Simulation summary

Within r2SCAN+D3(BJ)-ATM, Lu substituting for Pt in half-Heusler TiPtGe (space group F-43m) (1 in 8) is found to have a substitution energy E_sub of 1.9 eV.
Bismuth at the manganese position (Bi_Mn) in cubic MnCsCl3 (1 out of 8) was studied in MS-B86bl (remark: doubtful: it includes the strain energy of another functional's geometry), where its substitution energy E_sub equals 2.7 eV.
Within HSE06 hybrid DFT, lanthanum at the calcium position (La_Ca) (site 2 of 3) in ordered Sr0.375Ca0.625 (space group #65) (1 out of 20) (remark: doubtful: it includes the strain energy of another functional's geometry) is found to have a substitution energy E_sub of 0.4 eV.
Within DFT-LDA, O substituting for F in BaRhF6 (space group R-3m) (1 in 18) (remark: doubtful: it includes the strain energy of another functional's geometry) is found to have a substitution energy E_sub of 2.3 eV.